Simulation summary

α-Al2O3, Ca on the Al site neighboring N on the O site (Ca_Al–N_O), q = 0, point group C1
functional: RPBE at r2SCAN's lattice
length of the defect's N-O bond: 1.605 Å